Relaxed structures from a DFT study of a Si vacancy near the interface of HfO2 on Si(001)

They can include metastable forms and reference structures, such as a clean host or a free molecule. Learned potentials proposed many of the starting structures, and made any amorphous part.

A periodic cell (H4Hf39O90Si103, charge +2), relaxed in r2SCAN:
236
Lattice="10.8885 0 0 0 10.8885 0 -0.3885 -0.5417 31.6355" pbc="T T T"
O 6.43 8.946 0.148
O 1.294 4.136 0.211
O 1.243 9.281 0.194
Si 0.032 10.366 0.399
Si 5.443 10.379 0.436
Si 2.444 2.991 0.501
Si 7.609 3.035 0.646
Si 0.06 5.149 0.615
Si 6.176 4.984 0.749
Si 2.36 8.19 0.689
Si 7.057 8.057 1.513
Si 6.608 1.198 1.734
Si 1.181 1.259 1.676
O 7.129 6.161 1.731
Si 4.113 4.126 1.82
Si 9.222 9.265 1.825
Si 9.409 3.929 1.868
Si 3.857 9.509 1.903
Si 1.181 6.686 1.974
Si 8.058 5.36 3.12
Si 2.514 0.03 3.184
Si 8.063 -0.029 3.151
Si 5.263 2.577 3.163
Si 10.793 2.582 3.175
Si 2.694 5.409 3.218
Si 10.69 8.088 3.243
Si 5.364 8.31 3.206
Si 1.253 4.028 4.506
Si 6.641 4.009 4.476
Si 4.042 6.794 4.526
Si 1.192 9.495 4.535
Si 3.885 1.332 4.583
Si 9.412 1.298 4.554
Si 9.305 6.774 4.562
Si 6.677 9.623 4.611
Si 10.733 -0.061 5.933
Si 2.555 2.702 5.939
Si 8.038 2.691 5.873
Si 5.324 5.386 5.895
Si 10.732 5.384 5.856
Si 2.609 8.145 5.862
Si 7.985 8.165 5.923
Si 5.274 0.02 5.956
Si 9.394 4.041 7.246
Si 1.218 6.77 7.224
Si 1.197 1.324 7.276
Si 6.658 1.369 7.288
Si 3.933 4.061 7.285
Si 6.656 6.773 7.265
Si 3.929 9.496 7.268
Si 9.367 9.486 7.301
Si 2.568 -0.033 8.615
Si 10.734 2.691 8.628
Si 2.559 5.42 8.639
Si 8.043 5.422 8.595
Si 5.276 8.122 8.621
Si 10.747 8.121 8.627
Si 8.001 -0.027 8.651
Si 5.296 2.71 8.659
Si 3.907 1.322 9.993
Si 9.376 1.347 9.996
Si 1.198 4.043 10.01
Si 6.68 4.095 9.973
Si 3.934 6.777 10.009
Si 9.385 6.752 9.998
Si 1.224 9.499 9.977
Si 6.615 9.487 9.999
Si -0.122 -0.01 11.325
Si 8.031 2.748 11.334
Si 7.967 8.087 11.335
Si 5.24 -0.04 11.366
Si 2.557 2.675 11.377
Si 5.309 5.405 11.361
Si 10.74 5.405 11.39
Si 2.573 8.15 11.354
Si 6.591 1.426 12.615
Si 9.363 9.493 12.573
Si 3.947 4.033 12.712
Si 1.252 6.769 12.717
Si 1.205 1.325 12.779
Si 9.379 4.058 12.782
Si 6.633 6.734 12.787
Si 3.891 9.486 12.78
Si 7.993 0.041 13.798
Si 10.696 8.149 13.948
Si 5.277 2.695 14.126
Si 2.656 5.41 14.088
Si 5.228 8.084 14.132
Si 2.548 -0.029 14.186
Si -0.115 2.724 14.16
Si 8.001 5.37 14.189
Si 6.683 9.597 15.146
Si 9.245 1.318 15.289
Si 9.469 6.769 15.399
Si 1.121 9.421 15.425
Si 1.317 4.094 15.514
Si 3.966 1.308 15.566
Si 6.601 4.024 15.6
Si 3.929 6.723 15.634
Si 8.112 8.344 16.426
Si 10.321 10.601 16.553
Si 5.559 -0.01 16.748
Si 0.335 5.869 16.707
Si 1.985 7.619 16.651
Si 7.69 2.293 16.777
Si 2.917 2.97 16.896
Si 5.153 5.207 17.106
O 9.172 9.488 17.202
O 6.646 1.108 17.33
O 6.978 7.659 17.331
O 4.041 4.018 17.6
O 10.567 0.44 18.017
H 8.394 2.835 17.966
O 5.007 9.905 17.974
H 2.166 8.05 18.056
O -0.03 5.422 18.22
O 2.36 2.348 18.313
O 5.743 5.763 18.538
Hf 5.968 8.012 19.026
Hf 9.2 10.242 19.301
Hf 0.967 1.402 19.444
O 7.698 8.991 19.418
O 1.652 10.306 19.533
O 3.898 7.909 19.573
Hf 3.658 10.007 19.692
O 10.548 2.843 19.79
O 8.053 0.902 19.906
O 8.557 6.162 19.851
O 4.28 1.08 19.958
O 5.938 3.024 20.036
Hf 10.094 4.863 19.951
Hf 3.894 3.193 20.13
O 10.093 8.757 20.3
Hf 6.808 4.977 20.434
O 2.447 4.579 20.462
O 8.474 3.784 20.641
O 5.468 9.758 20.635
O 10.462 0.389 20.787
Hf 6.208 0.954 20.774
O 6.499 7.153 20.766
O 4.784 5.09 21.025
O 2.043 1.981 21.065
Hf 3.291 6.638 21.109
Hf 8.376 7.85 21.176
Hf 9.185 2.028 21.375
O 0.32 5.267 21.542
Hf 0.823 9.589 21.464
O 1.477 7.653 21.562
O 2.91 10.077 21.628
O 7.62 9.862 21.911
O 7.294 1.962 22.207
O 3.992 2.925 22.197
Hf 1.654 3.814 22.27
O 4.39 7.669 22.328
O 9.113 6.331 22.425
O 6.867 4.933 22.5
O 5.229 0.509 22.644
O -0.246 2.83 22.574
Hf 3.194 0.892 22.685
Hf 5.695 9.094 22.714
O 2.979 5.486 22.896
O 10.148 8.721 22.855
Hf 0.134 6.754 22.984
Hf 4.952 4.566 23.152
O 1.01 -0.26 23.284
O 7.392 7.937 23.283
O 9.179 0.77 23.458
O 2.037 2.242 23.682
Hf 8.599 9.741 23.73
Hf 7.819 5.989 24.027
Hf 0.191 1.499 24.09
Hf 6.776 1.471 24.111
O 0.842 5.051 24.076
O 1.607 7.739 24.331
O 3.295 -0.286 24.442
O 5.826 3.203 24.402
O 6.621 10.341 24.422
O 5.726 5.936 24.545
O 9.904 6.637 24.848
O 4.985 8.513 24.78
O 3.592 4.28 24.946
Hf 2.568 6.033 24.956
Hf 1.597 9.601 25.203
O 8.508 4.395 25.285
O 5.157 1.262 25.624
O 0.285 2.879 25.567
O 8.75 9.585 25.744
O 0.728 0.432 25.803
O 7.955 1.51 25.819
Hf 10.517 4.81 25.787
Hf 4.739 10.229 25.836
O 7.633 6.999 25.9
Hf 4.41 3.028 26.149
Hf 5.665 7.185 26.111
O 3.696 6.737 26.535
O 1.418 5.678 26.585
Hf 9.403 7.751 26.577
O 0.291 8.77 26.67
O 2.998 9.504 26.748
Hf 7.805 3.26 26.925
O 5.861 4.069 27.033
O 6.068 9.121 27.136
Hf 8.02 -0.165 27.363
Hf 0.472 1.816 27.361
O 2.724 2.708 27.381
O 9.79 3.353 27.401
O 9.914 5.981 27.544
O 9.806 0.51 27.869
O 4.487 0.3 28.038
O 7.083 1.631 28.096
Hf 2.455 6.66 28.216
O 8.925 8.868 28.233
O 6.246 6.724 28.325
O 1.397 0.214 28.543
Hf -0.116 9.685 28.691
Hf 3.015 9.936 28.723
O 7.851 4.281 28.793
O 3.783 5.234 28.83
Hf 10.21 4.616 29.024
Hf 5.902 4.808 29.047
O 4.069 8.182 28.998
O 1.528 8.442 28.981
O 0.629 2.96 29.064
Hf 6.004 8.528 29.093
Hf 2.618 3.544 29.202
O 1.302 5.328 29.227
O 6.987 10.318 29.242
Hf 5.683 1.082 29.373
O 4.932 2.957 29.407
O 10.13 10.184 30.527
O 4.632 10.346 30.553
O 2.735 2.159 30.7
H 7.496 2.211 30.818
O 9.821 5.117 30.908
O 5.78 5.285 31.017
H 2.653 7.029 31.153

A periodic cell (H4Hf39O90Si103), relaxed in r2SCAN:
236
Lattice="10.8885 0 0 0 10.8885 0 -0.3885 -0.5417 31.6355" pbc="T T T"
O 1.21 9.132 0.261
Si 5.32 10.62 0.286
O 1.212 4.026 0.374
Si 10.85 10.172 0.423
Si 2.463 2.985 0.499
Si 6.04 4.967 0.699
Si 0.03 5.107 0.693
Si 2.391 8.093 0.71
Si 7.572 3.087 0.768
Si 1.197 1.13 1.633
Si 6.561 1.212 1.76
Si 7.12 6.962 1.779
Si 9.074 8.971 1.775
Si 3.966 9.412 1.828
Si 4.096 4.043 1.909
Si 9.374 3.93 1.982
Si 1.207 6.617 2.041
Si 10.801 2.471 3.142
Si 5.426 8.043 3.103
Si 7.997 10.681 3.059
Si 2.569 10.778 3.144
Si 5.281 2.534 3.245
Si 2.673 5.301 3.284
Si 8.094 5.39 3.301
Si 10.666 8.003 3.265
Si 9.371 1.157 4.463
Si 1.243 3.895 4.526
Si 6.661 3.963 4.543
Si 4.031 6.725 4.534
Si 1.19 9.42 4.515
Si 6.659 9.43 4.536
Si 3.896 1.216 4.579
Si 9.42 6.669 4.704
Si 2.575 2.584 5.948
Si 8.046 2.564 5.859
Si 5.317 5.321 5.928
Si 10.814 5.263 5.946
Si 2.601 8.058 5.869
Si 8.012 8.074 5.941
Si 10.726 10.749 5.908
Si 5.296 10.759 5.914
Si 9.387 3.934 7.243
Si 1.18 1.244 7.265
Si 6.657 1.25 7.256
Si 3.929 3.977 7.283
Si 1.255 6.685 7.263
Si 6.655 6.707 7.275
Si 3.924 9.414 7.258
Si 9.366 9.423 7.297
Si 2.565 -0.114 8.611
Si 5.304 2.61 8.639
Si 10.736 2.606 8.646
Si 8.039 5.329 8.595
Si 10.751 8.041 8.631
Si 5.279 8.052 8.632
Si 8.005 -0.105 8.663
Si 2.587 5.331 8.676
Si 3.899 1.255 9.978
Si 9.37 1.275 9.999
Si 1.189 3.976 10.015
Si 6.667 4.011 9.956
Si 3.945 6.707 10.015
Si 9.372 6.68 9.985
Si 1.215 9.431 9.968
Si 6.609 9.423 10.003
Si -0.126 -0.082 11.336
Si 8.024 2.677 11.338
Si 7.967 8.022 11.347
Si 2.571 8.084 11.35
Si 5.236 -0.103 11.376
Si 2.556 2.6 11.385
Si 5.318 5.331 11.366
Si 10.728 5.341 11.398
Si 6.588 1.363 12.616
Si 9.361 9.431 12.587
Si 3.944 3.969 12.697
Si 1.238 6.721 12.699
Si 1.197 1.255 12.78
Si 9.361 3.993 12.775
Si 6.633 6.673 12.781
Si 3.872 9.429 12.77
Si 8.004 -0.009 13.842
Si 10.707 8.104 13.979
Si 5.28 2.635 14.129
Si 2.641 5.358 14.063
Si 5.221 8.033 14.127
Si 2.534 -0.102 14.204
Si -0.137 2.654 14.16
Si 7.993 5.311 14.195
Si 6.659 9.551 15.141
Si 9.259 1.262 15.343
Si 9.461 6.71 15.381
Si 3.959 1.249 15.534
Si 1.288 4.049 15.453
Si 1.102 9.385 15.48
Si 6.589 3.977 15.589
Si 3.904 6.674 15.589
Si 8.1 8.286 16.447
Si 0.332 5.819 16.713
Si 1.991 7.567 16.665
Si 10.286 10.53 16.677
Si 5.556 -0.052 16.776
Si 7.691 2.272 16.801
Si 2.863 2.91 16.848
Si 5.1 5.154 17.067
O 6.915 7.528 17.204
O 9.144 9.398 17.175
O 6.631 1.091 17.293
O 3.981 3.971 17.48
H 8.369 2.835 17.99
O 5.02 9.861 17.97
O 10.505 0.337 18.132
H 2.228 7.949 18.073
O 2.217 2.272 18.174
O -0.019 5.353 18.199
O 5.642 5.73 18.483
Hf 5.947 7.917 18.962
O 7.68 8.885 19.273
Hf 0.965 1.388 19.493
O 3.93 7.943 19.585
Hf 9.114 10.224 19.554
O 1.737 10.322 19.582
O 10.534 2.833 19.762
O 8.56 6.095 19.793
Hf 3.731 10.043 19.805
O 8.01 1.02 19.877
O 4.3 1.131 19.87
O 5.941 3.062 20.022
Hf 10.104 4.84 19.983
Hf 3.89 3.242 20.277
O 10.184 8.68 20.297
O 2.442 4.638 20.457
Hf 6.829 4.947 20.496
O 6.483 7.065 20.65
O 8.506 3.791 20.73
O 5.597 9.845 20.707
O 10.514 0.412 20.833
Hf 6.189 1.07 20.786
O 2.078 2.047 21.054
O 4.794 5.077 21.064
Hf 3.317 6.638 21.135
Hf 8.333 7.833 21.116
Hf 9.194 2.014 21.438
O 0.303 5.342 21.546
Hf 0.87 9.595 21.506
O 8.263 9.918 21.541
O 1.56 7.672 21.583
O 3.021 10.074 21.712
O 7.284 1.992 22.233
O 4.002 2.964 22.264
Hf 1.625 3.9 22.322
O 4.436 7.657 22.324
O 9.12 6.463 22.438
O -0.243 2.907 22.548
O 6.888 4.976 22.522
O 5.15 0.594 22.65
Hf 3.128 0.955 22.802
Hf 5.518 9.216 22.805
O 2.995 5.503 22.935
Hf 0.173 6.839 23.021
O 7.321 8.137 23.032
O 10.357 8.814 22.968
O 1.099 -0.087 23.213
Hf 4.978 4.629 23.274
O 9.225 0.876 23.412
Hf 8.659 9.822 23.628
O 2.005 2.399 23.708
Hf 7.842 6.074 24.034
Hf 0.181 1.587 24.12
O 0.847 5.114 24.079
O 6.781 10.434 24.127
Hf 6.797 1.564 24.177
O 5.884 3.304 24.443
O 1.647 7.816 24.351
O 5.741 6.127 24.481
O 3.198 -0.051 24.578
O 4.827 8.821 24.709
O 9.94 6.727 24.847
Hf 2.593 6.089 25.007
O 3.698 4.396 25.117
O 8.516 4.533 25.273
Hf 1.567 9.663 25.278
O 0.194 2.961 25.551
O 8.867 9.724 25.646
O 5.205 1.383 25.714
O 7.646 7.268 25.687
O 0.662 0.5 25.807
O 7.976 1.605 25.821
Hf 10.525 4.917 25.814
Hf 5.673 7.47 26.011
Hf 4.596 10.41 26.023
Hf 4.48 3.135 26.429
O 3.677 6.985 26.46
Hf 9.382 7.881 26.549
O 1.434 5.769 26.6
O 0.286 8.837 26.734
O 2.891 9.588 26.829
O 6.213 9.429 26.855
Hf 7.827 3.375 26.987
O 6.028 4.292 26.998
Hf 7.928 -0.101 27.338
O 2.483 2.809 27.272
Hf 0.469 1.93 27.39
O 9.842 3.514 27.414
O 9.893 6.118 27.529
O 9.772 0.59 27.902
O 6.085 6.934 27.887
O 4.405 0.305 28.002
O 7.087 1.764 28.105
Hf 2.527 6.822 28.208
O 8.845 8.972 28.195
O 1.365 0.314 28.613
O 4.628 2.882 28.625
O 3.819 5.377 28.722
Hf -0.146 9.796 28.675
O 7.941 4.42 28.814
Hf 3.004 10.012 28.907
Hf 10.229 4.755 29.047
O 0.611 3.083 29.124
Hf 2.632 3.686 29.105
Hf 6.073 5.24 29.051
O 4.135 8.321 29.088
O 1.532 8.55 29.055
O 6.811 -0.451 29.17
O 1.322 5.481 29.206
Hf 5.575 1.212 29.283
Hf 6.172 8.408 29.359
O 6.717 6.72 30.231
O 4.222 -0.038 30.62
O 10.092 10.057 30.566
O 2.817 2.445 30.708
O 5.302 4.423 30.777
H 7.444 2.258 30.936
O 9.867 5.118 30.981
H 2.626 6.888 31.171
O 5.936 8.979 31.356

A periodic cell (H4Hf39O90Si103), relaxed in r2SCAN:
236
Lattice="10.8885 0 0 0 10.8885 0 -0.3885 -0.5417 31.6355" pbc="T T T"
O 1.33 9.276 0.167
Si 0.192 10.417 0.333
Si 5.343 10.601 0.266
O 1.16 4.076 0.392
Si 2.394 3.029 0.515
Si 5.74 4.775 0.576
Si 7.476 3.104 0.668
Si 10.87 5.183 0.674
Si 2.421 8.163 0.673
Si 6.512 1.258 1.736
Si 1.224 1.248 1.751
Si 3.936 9.487 1.828
Si 9.279 3.993 1.899
Si 9.561 9.622 1.949
Si 3.977 4.004 2.021
Si 6.464 6.489 1.965
Si 1.181 6.707 1.985
Si 7.971 -0.021 3.108
Si 10.703 2.579 3.145
Si 5.281 8.117 3.168
Si 2.57 10.831 3.193
Si 5.259 2.541 3.285
Si 2.592 5.391 3.301
Si 8.017 5.379 3.31
Si 10.71 8.095 3.287
Si 1.182 3.969 4.544
Si 6.681 9.453 4.524
Si 3.883 1.252 4.643
Si 9.364 1.274 4.561
Si 6.609 3.963 4.614
Si 3.945 6.752 4.624
Si 1.218 9.496 4.6
Si 9.35 6.758 4.659
Si 10.703 -0.073 5.944
Si 8.014 2.631 5.948
Si 10.746 5.357 5.929
Si 5.299 10.784 5.924
Si 2.531 2.649 5.953
Si 5.279 5.364 5.965
Si 2.565 8.111 5.959
Si 7.989 8.129 5.962
Si 1.17 1.3 7.304
Si 6.637 1.273 7.306
Si 3.896 4.013 7.322
Si 9.373 4.015 7.288
Si 1.202 6.726 7.311
Si 6.636 6.752 7.303
Si 3.934 9.459 7.306
Si 9.353 9.468 7.331
Si 2.558 -0.056 8.628
Si 8.018 5.394 8.627
Si 7.993 -0.065 8.695
Si 5.275 2.647 8.662
Si 10.72 2.67 8.662
Si 2.553 5.379 8.696
Si 5.268 8.093 8.668
Si 10.72 8.095 8.667
Si 3.886 1.293 10.019
Si 9.364 1.324 10.023
Si 6.656 4.051 9.978
Si 3.929 6.744 10.047
Si 9.358 6.727 10.03
Si 1.216 9.474 9.992
Si 6.605 9.459 10.041
Si 1.18 4.015 10.053
Si -0.126 -0.032 11.342
Si 8.018 2.728 11.348
Si 5.226 -0.06 11.39
Si 2.546 2.65 11.405
Si 5.305 5.371 11.381
Si 10.721 5.388 11.416
Si 2.562 8.129 11.371
Si 7.953 8.062 11.373
Si 6.581 1.411 12.629
Si 9.358 9.476 12.594
Si 3.937 4.015 12.729
Si 1.236 6.759 12.731
Si 1.193 1.301 12.801
Si 9.358 4.041 12.799
Si 6.62 6.707 12.812
Si 3.878 9.465 12.796
Si 7.989 0.032 13.81
Si 10.69 8.138 13.974
Si 5.276 2.686 14.133
Si 2.644 5.407 14.088
Si 5.22 8.071 14.146
Si 2.541 -0.049 14.202
Si -0.13 2.71 14.166
Si 7.993 5.357 14.213
Si 6.679 9.587 15.151
Si 9.24 1.309 15.303
Si 9.456 6.763 15.42
Si 1.302 4.091 15.495
Si 1.113 9.414 15.451
Si 3.961 1.303 15.552
Si 6.588 4.02 15.613
Si 3.914 6.714 15.635
Si 8.098 8.34 16.451
Si 10.312 10.594 16.582
Si 5.546 -0.009 16.741
Si 0.329 5.856 16.715
Si 1.978 7.605 16.664
Si 7.687 2.294 16.788
Si 2.892 2.959 16.865
Si 5.127 5.203 17.11
O 9.167 9.479 17.194
O 6.637 1.109 17.306
O 6.938 7.643 17.303
O 4.009 4.013 17.537
O 4.98 9.905 17.933
O 10.55 0.434 18.029
H 8.394 2.837 17.971
H 2.172 8.018 18.07
O 2.279 2.309 18.215
O -0.024 5.403 18.214
O 5.701 5.766 18.526
Hf 5.965 8.023 19.043
Hf 9.191 10.265 19.342
O 7.714 8.985 19.359
Hf 0.978 1.426 19.469
O 1.665 10.326 19.52
O 3.903 7.936 19.555
Hf 3.671 10.049 19.708
O 10.55 2.861 19.767
O 8.571 6.162 19.827
O 8.061 0.954 19.878
O 4.317 1.117 19.889
O 5.977 3.052 20.03
Hf 10.103 4.878 19.98
Hf 3.939 3.225 20.232
O 10.116 8.77 20.29
O 2.481 4.609 20.459
Hf 6.837 4.986 20.471
O 5.509 9.778 20.582
O 8.503 3.803 20.679
O 6.523 7.155 20.742
O 10.472 0.407 20.789
Hf 6.225 0.977 20.774
O 2.084 2.028 21.046
O 4.818 5.1 21.055
Hf 3.332 6.662 21.128
Hf 8.394 7.884 21.182
Hf 9.199 2.035 21.407
O 0.351 5.324 21.532
Hf 0.85 9.613 21.474
O 1.525 7.686 21.554
O 2.94 10.116 21.623
O 7.719 9.895 21.813
O 7.303 1.974 22.209
O 4.043 2.933 22.238
Hf 1.661 3.869 22.288
O 4.431 7.722 22.288
O 9.147 6.38 22.414
O -0.228 2.883 22.548
O 6.913 4.956 22.505
O 5.213 0.499 22.599
Hf 3.19 0.92 22.739
Hf 5.721 9.167 22.713
O 10.206 8.771 22.839
O 3.027 5.497 22.916
Hf 0.175 6.811 22.996
O 1.06 -0.182 23.248
Hf 5.01 4.599 23.239
O 7.434 8.006 23.236
O 9.229 0.838 23.411
O 2.033 2.333 23.666
Hf 8.636 9.809 23.713
Hf 7.866 6.027 24.032
Hf 0.212 1.552 24.102
O 0.876 5.091 24.059
Hf 6.846 1.567 24.168
O 1.636 7.801 24.311
O 6.733 10.438 24.309
O 5.934 3.301 24.426
O 3.27 -0.111 24.497
O 5.767 6.076 24.476
O 4.939 8.732 24.651
O 9.969 6.701 24.84
Hf 2.629 6.078 24.954
O 3.706 4.361 25.091
Hf 1.645 9.653 25.229
O 8.581 4.466 25.283
O 0.263 2.928 25.548
O 5.215 1.394 25.666
O 8.86 9.652 25.704
O 0.747 0.484 25.797
O 8.018 1.583 25.819
Hf 10.565 4.87 25.79
O 7.694 7.106 25.805
Hf 4.75 10.361 25.888
Hf 5.721 7.413 26.008
Hf 4.504 3.126 26.405
O 3.709 6.968 26.413
O 1.469 5.758 26.569
Hf 9.431 7.811 26.559
O 0.338 8.82 26.691
O 3.016 9.55 26.75
O 6.258 9.336 26.889
Hf 7.88 3.323 26.99
O 6.074 4.235 26.981
O 2.564 2.781 27.306
Hf 7.984 -0.184 27.371
Hf 0.542 1.904 27.377
O 9.893 3.474 27.424
O 9.965 6.067 27.544
O 4.508 0.266 27.923
O 9.845 0.552 27.855
O 6.106 6.844 27.929
O 7.18 1.675 28.118
Hf 2.538 6.768 28.133
O 8.955 8.923 28.231
O 3.845 5.301 28.526
O 1.464 0.287 28.557
Hf -0.057 9.776 28.611
O 4.731 2.849 28.69
O 7.929 4.346 28.839
Hf 3.088 9.967 28.782
Hf 10.302 4.715 29.038
Hf 6.026 5.138 29.025
O 1.592 8.517 28.988
O 0.685 3.053 29.127
Hf 2.722 3.656 29.136
O 4.169 8.262 29.101
Hf 5.644 1.119 29.243
O 1.397 5.442 29.224
O 6.866 10.323 29.198
Hf 6.172 8.298 29.398
O 6.609 6.581 30.308
O 10.223 10.269 30.517
O 4.287 -0.074 30.58
O 4.867 4.487 30.727
O 2.788 2.392 30.772
H 7.388 2.227 30.858
O 9.874 5.187 30.94
H 2.682 6.929 31.169
O 5.954 8.919 31.418

A periodic cell (H4Hf39O90Si103, charge +1, net moment 1 μB), relaxed in r2SCAN:
236
Lattice="10.8885 0 0 0 10.8885 0 -0.3885 -0.5417 31.6355" pbc="T T T"
O 1.265 4.096 0.229
O 1.219 9.241 0.162
Si 0.065 10.382 0.406
Si 5.337 10.567 0.364
Si 2.43 2.96 0.5
Si 7.599 2.93 0.624
Si 0.028 5.101 0.644
Si 2.344 8.157 0.653
Si 6.145 4.827 0.824
Si 7.154 8.249 1.057
Si 1.226 1.21 1.665
Si 6.582 1.179 1.778
Si 4.08 4.029 1.823
Si 9.241 9.352 1.765
Si 3.879 9.47 1.829
Si 9.399 3.822 1.868
O 6.898 5.698 2.039
Si 1.173 6.653 1.96
Si 5.504 8.245 2.971
Si 8.069 -0.051 3.156
Si 5.243 2.526 3.21
Si 10.817 2.511 3.159
Si 7.988 5.131 3.191
Si 2.699 5.37 3.198
Si 10.627 8.04 3.188
Si 2.53 10.831 3.163
Si 4.131 6.769 4.407
Si 1.266 3.975 4.487
Si 9.273 6.663 4.505
Si 1.176 9.41 4.494
Si 6.692 9.518 4.535
Si 3.881 1.237 4.588
Si 9.43 1.25 4.563
Si 6.649 3.847 4.602
Si 10.734 5.328 5.826
Si 2.649 8.07 5.788
Si 5.297 -0.086 5.918
Si 2.559 2.636 5.923
Si 8.06 2.57 5.95
Si 5.33 5.34 5.871
Si 7.993 8.081 5.882
Si 10.748 10.755 5.915
Si 9.409 3.991 7.248
Si 1.247 6.704 7.179
Si 6.662 6.716 7.25
Si 3.932 9.422 7.236
Si 6.666 1.245 7.303
Si 1.2 1.263 7.264
Si 3.938 4.008 7.261
Si 9.372 9.409 7.271
Si 2.583 -0.092 8.591
Si 5.309 2.645 8.631
Si 10.746 2.635 8.624
Si 2.566 5.358 8.622
Si 8.051 5.371 8.586
Si 5.281 8.062 8.607
Si 10.772 8.058 8.592
Si 8.017 -0.122 8.659
Si 3.917 1.268 9.975
Si 9.383 1.287 9.985
Si 1.209 3.989 10.005
Si 6.688 4.036 9.955
Si 3.939 6.718 9.995
Si 9.403 6.701 9.979
Si 1.234 9.443 9.956
Si 6.62 9.414 10.002
Si -0.107 -0.062 11.313
Si 8.041 2.696 11.324
Si 5.32 5.351 11.348
Si 7.984 8.027 11.33
Si 2.583 8.101 11.341
Si 5.252 -0.088 11.356
Si 2.572 2.623 11.367
Si -0.138 5.358 11.38
Si 6.599 1.381 12.611
Si 9.372 9.448 12.566
Si 3.956 3.987 12.706
Si 1.259 6.729 12.71
Si 1.217 1.277 12.771
Si 9.387 4.014 12.774
Si 6.645 6.682 12.779
Si 3.9 9.443 12.771
Si 8.005 -0.001 13.794
Si 10.707 8.114 13.946
Si -0.101 2.683 14.15
Si 5.29 2.659 14.124
Si 2.664 5.372 14.079
Si 5.244 8.044 14.122
Si 2.562 -0.068 14.184
Si 8.013 5.329 14.188
Si 6.692 9.562 15.148
Si 9.256 1.283 15.281
Si 9.475 6.741 15.399
Si 1.13 9.392 15.428
Si 1.323 4.063 15.509
Si 3.974 1.28 15.566
Si 6.609 3.994 15.603
Si 3.938 6.689 15.623
Si 8.129 8.323 16.437
Si 1.997 7.585 16.647
Si 10.335 10.581 16.563
Si 5.57 -0.033 16.747
Si 0.341 5.842 16.706
Si 7.706 2.265 16.769
Si 2.924 2.949 16.894
Si 5.158 5.187 17.108
O 9.186 9.469 17.215
O 6.667 1.077 17.326
O 7 7.645 17.354
O 4.046 4 17.595
O 10.574 0.435 18.023
H 8.415 2.805 17.957
O 5.015 9.893 17.981
H 2.184 8.008 18.054
O -0.03 5.415 18.223
O 2.349 2.34 18.305
O 5.735 5.758 18.54
Hf 5.964 8.022 19.026
Hf 9.199 10.261 19.311
O 7.686 9.02 19.428
Hf 0.967 1.422 19.458
O 3.897 7.929 19.586
O 1.655 10.325 19.551
Hf 3.664 10.032 19.709
O 10.548 2.863 19.799
O 8.059 0.926 19.917
O 4.299 1.101 19.948
O 8.565 6.185 19.871
Hf 10.098 4.886 19.968
O 5.944 3.048 20.059
Hf 3.903 3.212 20.17
O 10.08 8.785 20.328
O 2.451 4.604 20.48
Hf 6.809 4.995 20.452
O 8.479 3.809 20.663
O 5.462 9.777 20.656
O 10.463 0.413 20.794
Hf 6.216 0.958 20.794
O 6.495 7.163 20.759
O 4.786 5.115 21.049
O 2.057 2.011 21.073
Hf 3.299 6.67 21.135
Hf 8.356 7.881 21.189
Hf 9.187 2.048 21.395
Hf 0.829 9.626 21.485
O 0.319 5.312 21.558
O 1.483 7.69 21.583
O 2.919 10.108 21.642
O 7.6 9.921 21.924
O 7.29 1.989 22.223
O 4.004 2.951 22.229
Hf 1.654 3.857 22.288
O 4.398 7.704 22.346
O 9.112 6.387 22.446
O 6.871 4.976 22.518
O -0.242 2.873 22.576
O 5.218 0.535 22.656
Hf 3.179 0.918 22.721
Hf 5.678 9.15 22.756
O 2.984 5.519 22.922
O 10.162 8.78 22.888
Hf 0.134 6.804 23.007
Hf 4.959 4.609 23.187
O 1.037 -0.192 23.281
O 7.385 7.991 23.285
O 9.203 0.807 23.441
O 2.034 2.297 23.696
Hf 8.595 9.794 23.741
Hf 7.812 6.043 24.046
Hf 0.191 1.548 24.104
Hf 6.75 1.529 24.129
O 0.843 5.106 24.094
O 5.862 3.283 24.448
O 1.616 7.788 24.352
O 6.62 10.395 24.449
O 3.293 -0.256 24.46
O 5.718 6.005 24.557
O 4.974 8.566 24.808
O 9.904 6.7 24.867
O 3.598 4.324 24.985
Hf 2.573 6.083 24.985
Hf 1.602 9.645 25.24
O 8.514 4.462 25.283
O 5.106 1.331 25.588
O 0.275 2.936 25.572
O 0.719 0.481 25.811
O 7.953 1.576 25.803
Hf 10.514 4.872 25.807
O 8.759 9.646 25.75
O 7.627 7.055 25.912
Hf 4.734 10.288 25.879
Hf 5.662 7.246 26.146
Hf 4.407 3.088 26.21
O 1.413 5.744 26.603
O 3.693 6.793 26.572
Hf 9.392 7.81 26.6
O 0.287 8.813 26.695
O 2.993 9.555 26.773
Hf 7.785 3.338 26.924
O 5.861 4.174 27.044
O 6.084 9.177 27.141
Hf 8.004 -0.095 27.36
Hf 0.464 1.883 27.371
O 2.683 2.788 27.388
O 9.775 3.417 27.399
O 9.895 6.041 27.556
O 9.794 0.573 27.876
O 4.476 0.376 27.976
O 7.061 1.711 28.058
Hf 2.441 6.735 28.249
O 8.906 8.937 28.249
O 6.251 6.773 28.363
O 1.39 0.288 28.543
Hf -0.116 9.756 28.699
O 7.844 4.334 28.803
Hf 3.026 10.035 28.771
O 3.767 5.333 28.895
Hf 10.176 4.663 29.042
O 1.55 8.528 28.997
O 0.602 3.023 29.073
Hf 5.893 4.87 29.102
O 4.113 8.307 29.056
Hf 6.05 8.578 29.143
O 6.942 -0.47 29.225
Hf 2.592 3.622 29.219
O 1.269 5.399 29.229
Hf 5.646 1.172 29.342
O 4.87 3.026 29.3
O 4.435 -0.242 30.544
O 10.161 10.235 30.534
O 2.722 2.224 30.678
H 7.449 2.043 30.797
O 9.802 5.091 30.934
O 5.789 5.157 31.093
H 2.613 6.987 31.106
O 6.016 8.763 31.478
